| formula | case | theory | remark | thermodynamically stable charge state for all Fermi levels in the gap of amorphous InGa3Zn2O8 [e] |
|---|---|---|---|---|
| near-interface C_O in an a-Al2O3/a-InGa3Zn2O8 stack | a-InGa3Zn2O8 side of interface 1, d = 1.0 Å | DFT-HSE06 | one site in one model; shallow levels aren't counted; includes a wider rearrangement of the stack | 6 |